a free-standing (001) film of 6 cation layers cut from polar orthorhombic (Pca21) ZrO2 (polar axis c, with 1 × (O replaced by N on the positive face and H⁺ added on the negative face) per 27 Å² cell) was studied in one-shot HSE06 on r2SCAN+rVV10 orbitals and geometries (remark: not checked against measurements; sensitive to the arrangement of H; the k-mesh can miss a band edge), where its ionization energy (IE) of the surface toward which the polarization points equals 8.06 eV, its IP (P⁻ surface) equals 6.71 eV, its E_vac − E_CBM at the positive polar face equals 3.69 eV, its E_vac − E_CBM at the negative polar face equals 2.35 eV and its calculated Eg (counting any surface states) equals 4.37 eV.
a substrate-free HfO2 film 2 cation layers thick, cut parallel to the (100) plane of the antipolar Pbca crystal (indexed on a 10.0 × 5.2 × 5.0 Å cell, bare) was studied in HSE06 on r2SCAN+rVV10 geometries (remark: this method missed its lab check; the k-mesh can miss a band edge), where its depth of the bulk valence band maximum below the average of the two surface vacuum levels equals 8.31 eV.
Within HSE06 on r2SCAN+rVV10 geometries, a free-standing Hf0.5Zr0.5O2 slab (parent phase: tetragonal P42/nmc, orientation: (110), cation layers: 7) (indexed on a 3.6 × 3.6 × 5.2 Å cell, Hf and Zr in alternate planes, bare) (remark: not checked against measurements; the film left that phase as it relaxed, and what it became depends on the search; the k-mesh can miss a band edge) is found to have an E_vac − E_VBM at the surface with the higher E_vac of 8.18 eV, an ionization energy (IE) on the side with the lower vacuum energy of 8.07 eV, an electron affinity χ on the side with the higher vacuum level of 2.98 eV, a χ (surface with lower E_vac) of 2.87 eV and a calculated Eg (counting any surface states) of 5.20 eV.
a substrate-free TiO2 film (tetragonal rutile, P42/mnm) with (110) orientation and 8 layers of cations (bare) was studied in r2SCAN+rVV10 (remark: not checked against measurements; the k-mesh can miss a band edge), where its ionization energy averaged over both surfaces equals 7.58 eV, its mean electron affinity of the two faces equals 5.28 eV and its calculated Eg (counting any surface states) equals 2.30 eV.